First-principles data

WC run on TiAl [P-3m1], (10-10) surface, 10.2 Å film (remark: doubtful: it includes the strain energy of another functional's geometry) finished: surface energy = 1.61 J/m2
AM05 run on rock-salt ZrN [Fm-3m], (110) surface, 11.3 Å film (remark: doubtful: it includes the strain energy of another functional's geometry) finished: surface energy = 2.94 J/m2